When the reaction Si-C + HCl → Si-Cl + H-C of one molecule with one Si-C bond in amorphous SiOCN containing 11 atomic percent hydrogen (modeled as Si40O40N18C10H14) (at one 1.98 Å bond picked for a low product, with the attacked Si bonded to 2 O, 1 N and 1 C, and the leaving C to 2 H and 2 Si at angles of 97°, 109° and 140° to the bond, before the molecule comes) is calculated with r²SCAN+rVV10 (remark: the glass is a bond-switching model), the QTAIM charge of the attacked Si center is 3.04 e and the QTAIM charge of the leaving C atom is -1.33 e.